First-principles data

Formula; Symmetry; Case; Method; Remark; Result
In-Ga-Zn oxide (amorphous, 3:1:2 metal atomic ratio); -; "In atom (bonded to 5 O; to 6 O without the defect; 2.95 Å from the defect) at interstitial H (charge -1; as a hydroxyl; nearest metals In at 2.3 Å, In at 2.4 Å, In at 2.4 Å, In at 2.8 Å and In at 2.9 Å)"; DFT-r2SCAN; "such values missed their lab check, which had only other elements; a learned potential made the glass; it may ionize in a larger cell; metals trap two of the electrons, and in HSE06 such forms are almost never as stable as charge +1"; "QCC C_Q for In-115 266 MHz; electric-field-gradient (EFG) asymmetry η 0.14"
baddeleyite-type hafnium oxide; -; As_O, O site type: 4 × Hf at mean 2.20 Å, spin polarization 0 μB at q = +3 and 1 μB at q = +2, metastable minimum used for q = +2; HISS; "it has rearranged away from the named sites; one charge is never the lowest (negative U); such values missed their lab check"; "vertical photoluminescence energy for electron capture at charge +3 0.50 eV; E_abs for electron photoemission to the conduction band from q = +2 (vertical) 4.29 eV"
aqueous conversion of [Ni(C6H6NO6)(H2O)2]⁻ (octahedral, triplet, ligand bound by 1 amine N and 3 carboxyl O) to [Ni(C6H6NO6)(H2O)3]⁻ (octahedral, triplet, ligand bound by 1 amine N and 2 carboxyl O); -; "balanced by liquid water; ligand, in any protonation state: nitrilotriacetate"; LC-ωPBE-D3(BJ)/SMD//B3LYP-D4 with no outer waters; not checked against measurements; standard Gibbs free energy change at 25 °C 31.2 kJ/mol
amorphous InGaZnO4 of low density (5.53 g/cm³); -; "O atom (bonded to 1 In, 1 Ga and 2 Zn; to 1 Ga and 2 Zn without the defect; 3.66 Å from the defect) at an O vacancy holding one H (charge +1; as H on metal; the missing O was bonded to 1 In, 2 Ga and 1 Zn; nearest metals Ga at 1.7 Å, In at 2.5 Å, Ga at 2.6 Å, Zn at 2.7 Å and Ga at 3.4 Å)"; DFT-r2SCAN; "such values missed their lab check; a learned potential made the glass"; "oxygen-17 quadrupolar coupling C_Q 5.17 MHz; electric-field-gradient (EFG) asymmetry η 0.73"
gas-phase reaction e + CF₃CH₂CH₃ → CH₃CH₂CF₂ + F⁺ + 2e; -; parent molecule: 1,1,1-trifluoropropane; PBE0-D3(BJ)//ωB97X-D3(BJ); -; thermodynamic energy threshold E_thr at 0 K 22.71 eV
gas-phase ion-pair formation e⁻ + PH2(vinyl) → PH2⁻ + C2H3⁺ + e⁻; -; -; r2SCAN-D4//ωB97X-D3(BJ); not checked against measurements; thermodynamic energy threshold E_thr at 0 K 10.79 eV
Au adatom on Ti(0001); -; -; transition-state theory on r2SCAN+rVV10 with PBEsol's prefactor; "this method missed its lab check on barriers; only a scale, as the barrier is under 3 kT"; "site-to-site jump frequency per path along the easiest direction at 250 °C 1.8e+11 s⁻¹; site-to-site jump frequency per path along the easiest direction at 400 °C 2.9e+11 s⁻¹"
a-Al₂O₃ slab with 7.2 surface OH per nm²; -; "reaction O-H* + MoF6 → O-MoF5* + HF at a full inhibitor layer of bis(dimethylamino)dimethylsilane (bound by SiMe2(NMe2)2 + H* → SiC4H12N* + C2H7N; 1.8 per nm²), supercell area of 1.11 nm²"; HSE06-D3(BJ)//r2SCAN+rVV10; "not checked against measurements; one patch of a glass that a learned potential made; the slab has a lower form"; "energy of the adsorbed products relative to the separated reactants -2.01 eV; reaction energy from the separated reactants to the separated products -1.27 eV"
cubic Rh; Fm-3m, #225; substitutional Cl dopant; RPBE + defect scattering theory; another form has nearly the same energy; residual resistivity increase per at.% of defects, dilute limit 4.20 μΩ cm per at.%
isolated neutral Sc–Co diatomic system; -; most stable electronic state found, E = 0 for the dissociated atoms; scalar-relativistic PBE0; not checked against measurements; "pair potential V(r) at r = 1.1 Å 29.94 eV; pair potential V(r) at r = 1.2 Å 15.74 eV; pair potential V(r) at r = 1.3 Å 7.391 eV; pair potential V(r) at r = 1.4 Å 2.726 eV; pair potential V(r) at r = 1.5 Å 0.296 eV; pair potential V(r) at r = 1.6 Å -0.834 eV"
CH₂CH(CH₂)O adsorbed on the Ir(111) surface; -; -; rev-vdW-DF2; -; "d_min(C–Ir), adsorbate C to surface Ir 2.11 angstrom; d_min(O–Ir), adsorbate O to surface Ir 1.96 angstrom; longest C-H bond length in the adsorbate 1.11 angstrom; maximum C–C bond distance in the adsorbate 1.53 angstrom; r(C–O) within the adsorbate 1.42 angstrom"
pristine NiSi(010) in the Pnma setting with b as the smallest lattice parameter; -; "F atom (bonded to Mo, and to Si of the surface; one of 2 alike) of intact adsorbed MoF6, adsorbate coverage of 0.89 per nm²"; RPBE ΔSCF on r2SCAN+rVV10 geometries; "not checked against measurements; the thin slab distorts; the surface is metastable, as it has a lower form; partly dissociated, with a bond stretched by over 18%; at best metastable, as a reacted form is lower"; BE(F 1s) + Φ(adsorbate-free surface) − BE(F 1s, F bonded to Mo in MoF₆ gas) -2.48 eV